ScSe6Tl3U2 [C2/m] / r²SCAN+rVV10 / enthalpy of formation: -1.27 eV/atom
Cl5Rb3Zn [I4/mcm] / r²SCAN+rVV10 / enthalpy of formation: -2.06 eV/atom
CaO6OsRa [P312] / r²SCAN / enthalpy of formation: -2.03 eV/atom
SSc6Se2Te3 [C2/m] / r²SCAN / enthalpy of formation: -1.62 eV/atom
AuBr3I2Rb6 [C2/m] / r²SCAN+rVV10 / enthalpy of formation: -1.58 eV/atom
CsCoF6 [C2/m] / r²SCAN+U / enthalpy of formation: -1.98 eV/atom
Ag5Cl8Ga [I-4] / r²SCAN+rVV10 / enthalpy of formation: -0.79 eV/atom
CuO9Sr3Ta2 [C2/m] / r²SCAN+U / enthalpy of formation: -3.05 eV/atom
C15H14AuCl2NS2 [C2/c] / r²SCAN+rVV10 / enthalpy of formation: -0.07 eV/atom
LaNO2Ti [P21] / r²SCAN / enthalpy of formation: -2.99 eV/atom
Cu2Ge(PO4)2(OH)2·4H2O [P21/c] / r²SCAN+U / enthalpy of formation: -1.50 eV/atom
BaMnO6U [P312] / r²SCAN+U / enthalpy of formation: -2.83 eV/atom